| crystal | system | functional | remark | electronic energy change of the reaction, ΔE [eV] | reaction free energy at 200 °C with each gas at 1 bar [eV] | reaction free energy at 300 °C with each gas at 1 bar [eV] | reaction free energy at 400 °C with each gas at 1 bar [eV] |
|---|---|---|---|---|---|---|---|
| reaction Ir(EtCp)(chd)(g) + 3/16 chd(g) → Ir(s) + cyclo[C(CHCH3)CHCHCHCH](g) + C6H6(g) + 9/8 CH4(g) | chd: 1,3-cyclohexadiene | r²SCAN+rVV10//rev-vdW-DF2 | this method missed its lab check, putting depositions too far uphill | -0.67 | -2.34 | -2.65 | -2.97 |
| reaction Mo(PhEt)2(g) + 22/3 (CH3)2NNH2(g) → Mo(s) + 22/3 CH3NCH2(g) + 22/3 HCN(g) + 26/3 CH4(g) | PhEt: ethylbenzene | r²SCAN+rVV10//rev-vdW-DF2 | this method missed its lab check, putting depositions too far uphill | 5.90 | -7.46 | -9.88 | -12.29 |
| reaction Al(CH3CH(CH2)CH3)3(g) + Ni(PF3)4(g) → NiAl(s) + 3 CH3C(CH2)CH3(g) + 4 PF3(g) + 3/2 H2(g) | - | rev-vdW-DF2 | this method missed its lab check, putting depositions too far uphill | 2.67 | -2.71 | -3.69 | -4.65 |
| the reaction 3 Rh(acac)3(g) + 4 SiH4(g) → Rh3Si4(s) + 9 CH3CCH(g) + 9 CH2CO(g) + 7/2 H2(g) + 9 H2O(g) | acac: acetylacetonate | r²SCAN+rVV10//rev-vdW-DF2 | this method missed its lab check, putting depositions too far uphill | 24.58 | 4.25 | 0.36 | -3.50 |
| reaction Rh(CH2CHCH2)(CO)2(g) + 3 (CH3)2NNH2(g) → Rh(s) + 3 CH3NCH2(g) + 3 HCN(g) + 2 CO(g) + 11/2 H2(g) | - | RPBE//rev-vdW-DF2 | this method missed its lab check, putting depositions too far uphill | 5.54 | -2.45 | -3.78 | -5.12 |
| reaction MoCl4(g) + 3 SiH4(g) → MoSi2(s) + SiCl4(g) + 6 H2(g) | - | optB88-vdW//rev-vdW-DF2 | this method missed its lab check, putting depositions too far uphill | -3.83 | -5.12 | -5.35 | -5.60 |
| the reaction 3 Cu(P(CH3)3)Cp(g) + 4 Al(C2H5)3(g) → Cu3Al(s) + 3 AlCp(g) + 3 P(CH3)3(g) + 12 C2H4(g) + 6 H2(g) | - | rev-vdW-DF2 | this method missed its lab check, putting depositions too far uphill | 10.97 | -1.28 | -3.43 | -5.56 |
| the reaction Ru(dmbd)(CO)3(g) + 15 O3(g) → Ru(s) + 9 CO2(g) + 5 H2(g) + 15 O2(g) | dmbd: 2,3-dimethylbutadiene | RPBE//rev-vdW-DF2 | this method missed its lab check, putting depositions too far uphill | -51.64 | -60.40 | -62.10 | -63.77 |
| the reaction Pt(CH3)3Cp(g) + 2 H2(g) → Pt(s) + CpH(g) + 3 CH4(g) | - | rev-vdW-DF2 | this method missed its lab check, putting depositions too far uphill | -3.34 | -3.72 | -3.85 | -3.96 |
| reaction Ni(iPr-dad)2(g) + 2 SiH3CH3(g) → NiSi2(s) + iPr-dad(g) + 5/3 CH3CHCH2(g) + CH2CCH2(g) + 2 HCN(g) + 6 H2(g) | iPr-dad: 1,4-diisopropyl-1,4-diazabutadiene | r²SCAN+rVV10//rev-vdW-DF2 | this method missed its lab check, putting depositions too far uphill | 7.22 | 0.13 | -1.12 | -2.38 |
| the reaction Ti(C6H6)2(g) + 2 SiH3CH3(g) → TiSi2(s) + 7/3 C6H6(g) + 5 H2(g) | - | r²SCAN+rVV10//rev-vdW-DF2 | this method missed its lab check, putting depositions too far uphill | 0.10 | -2.50 | -2.96 | -3.42 |
| reaction 2 Al(CH3CH(CH2)CH3)3(g) + Ni(acac)2(g) → Ni(s) + 2 Al(CH3CH(CH2)CH3)2(acac)(g) + 2 CH3C(CH2)CH3(g) + H2(g) | acac: acetylacetonate | RPBE//rev-vdW-DF2 | this method missed its lab check, putting depositions too far uphill | -2.96 | -4.53 | -4.80 | -5.08 |
| reaction Co(CO)3(NO)(g) + 9/2 SiH2Cl2(g) → CoSi2(s) + 5/2 SiCl2(g) + 3 CO(g) + 4 HCl(g) + NH3(g) + H2O(g) | - | RPBE//rev-vdW-DF2 | this method missed its lab check, putting depositions too far uphill | 4.38 | 0.51 | -0.30 | -1.10 |
| reaction RhH(PF3)4(g) + SiCl4(g) + 3/2 H2(g) → RhSi(s) + 4 PF3(g) + 4 HCl(g) | - | RPBE//rev-vdW-DF2 | this method missed its lab check, putting depositions too far uphill | 2.71 | -0.89 | -1.59 | -2.27 |
| TiSi(s) formation via TiI4(g) + 4/3 SiH3N(CH3)2(g) → TiSi(s) + 1/3 SiI4(g) + 4/3 HN(CH3)2(g) + 8/3 HI(g) | - | RPBE//rev-vdW-DF2 | this method missed its lab check, putting depositions too far uphill | 2.19 | 1.05 | 0.83 | 0.60 |
| reaction 5/2 [Al(CH3)2Cl]2(g) + 1/2 [RhCl3]2(g) + 3 H2(g) → RhAl(s) + 4 Al(CH3)Cl2(g) + 6 CH4(g) | - | optB88-vdW//rev-vdW-DF2 | this method missed its lab check, putting depositions too far uphill | -7.09 | -9.30 | -9.81 | -10.30 |
| the reaction 1/2 RuSi(s) + SiHCl3(g) → 1/4 Ru2Si3(s) + 3/4 SiCl4(g) + 1/2 H2(g) | - | optB88-vdW//rev-vdW-DF2 | not checked against measurements | -0.15 | -0.21 | -0.22 | -0.23 |
| reaction [RuCl2(CO)3]2(g) + 13 SiH2Cl2(g) → Ru2Si3(s) + 10 SiHCl3(g) + 6 CO(g) + 8 H2(g) | - | optB88-vdW//rev-vdW-DF2 | this method missed its lab check, putting depositions too far uphill | -0.15 | -6.40 | -7.55 | -8.70 |
| reaction TaCp(CO)4(g) + Si2Cl6(g) + 11/2 H2(g) → TaSi2(s) + 5/2 C2H4(g) + 4 CO(g) + 6 HCl(g) | - | r²SCAN+rVV10//rev-vdW-DF2 | this method missed its lab check, putting depositions too far uphill | 7.12 | 3.30 | 2.49 | 1.70 |
| reaction N2H4(g) → 2 H2(g) + N2(g) | - | rev-vdW-DF2 | not checked against measurements | -0.21 | -1.88 | -2.13 | -2.38 |